Calculated properties

[r2SCAN+rVV10 with HSE06 band edges] Fm-3m TiN(100) on Fm-3m BaTe(100) (remark: this method failed a lab check: a barrier's change between two metals on one substrate): n-type SBH = 0.413 eV, p-type SBH = 1.63 eV
[r2SCAN+rVV10 with HSE06 band edges] P6/mmm NbAu2(10-11) on Fm-3m K2Te(110) (remark: this method failed a lab check: a barrier's change between two metals on one substrate): n-type SBH = 0.747 eV, p-type SBH = 2.03 eV
[r2SCAN+rVV10 with HSE06 band edges] V(110) in contact with LiYF₄(112): n-type SBH = 3.64 eV
[r2SCAN with HSE06 band edges] interface between Yb₃Si₅ and AlAs(001) (remark: this method failed a lab check: a barrier's change between two contacts on one III–V crystal; this method failed a lab check: a barrier's change between two nitrides or other such compounds on Si or Ge): n-type SBH = 0.240 eV, p-type SBH = 1.75 eV
[r2SCAN+rVV10 with HSE06 band edges] P-3m1 Ti2O(0001) on F-43m AlSb(110), fit 3 (remark: this method failed a lab check: a barrier's change between two metals on one substrate): n-type SBH = 0.768 eV, p-type SBH = 0.786 eV
[r2SCAN+rVV10 with HSE06 band edges] Ru(0001)/1L MoS₂ (remark: this method failed a lab check: a barrier's change between two contacts, against spectra): n-type SBH = 0.649 eV, p-type SBH = 1.43 eV
[r2SCAN+rVV10 with HSE06 band edges] Fm-3m TaN(100)/C2/m In₂Si₂O₇(110) (remark: this method failed a lab check: a barrier's change between two metals on one substrate): n-type SBH = 0.526 eV, p-type SBH = 4.25 eV
[r2SCAN+rVV10 with HSE06 band edges] Pnma Ru₄Si₃(001)/Fm-3m CaS(100) (remark: this method failed a lab check: a barrier's change between two metals on one substrate): n-type SBH = 1.15 eV, p-type SBH = 2.24 eV